First-principles data

Crystal, Space group, Method, Mixing enthalpy with respect to R-3m Mg3V2O8 and R-3m Zn3V2O8 [meV/atom]
V2Zn2MgO8, C2/m, RPA@r2SCAN, -5.127